DFT results

Task: estimate the r²SCAN result for Ta4TiW5 (P4/mmm).
Answer: formation enthalpy -0.05 eV/atom